First-principles data

Al<sub>2</sub>Y (space group #227), random substitution of aluminum by yttrium, defect-to-lattice-site ratio 5.9:100, corresponding to 9% of the aluminum positions | PBEsol | typical d<sub>NN</sub>(Y–Y): 3.33 Å | typical interatomic distance from yttrium to the closest aluminum atom: 3.20 Å | typical d<sub>NN</sub>(Al–Al): 2.72 Å